HSE06 ΔSCF on r2SCAN+rVV10 geometries gives a surface Ge atom (bonded to 3 Ge, and to O of the adsorbate; 0.6 Å below the adsorbate-free surface's top heavy atom) beside intact adsorbed HCOOH on unpassivated germanium (100) in the p(2×2) tilted-dimer structure (at a coverage of 0.78/nm²) (remark: a 3p hole stands in for the 3d one) a core-level Ge 3d5/2 binding energy (from the vacuum level of the adsorbate-free surface, calibrated to one measured line) of 34.37 eV and a core-level Ge 3d5/2 binding-energy shift (relative to the substrate's own line) of 0.55 eV.
HSE06 ΔSCF on r2SCAN+rVV10 geometries predicts that a surface Ge atom (bonded to 2 Si and Ge; level with the surface's top heavy atom; one of 2 alike) of clean, dimerized Si0.5Ge0.5(100) with p(2x2) dimer buckling (remark: one random arrangement of the alloy; a 3p hole stands in for the 3d one) has a core-level Ge 3d5/2 binding energy (from the vacuum level, calibrated to one measured line) of 33.45 eV and a core-level Ge 3d5/2 binding-energy shift (relative to the substrate's own line) of -0.49 eV.